First-principles data

According to GGA-PBEsol, monoclinic BaSr3N2FBr (space group #10) has a mixing energy relative to Ba4N2FBr and Sr4N2FBr in the R-3m structure of 9.655 meV/atom.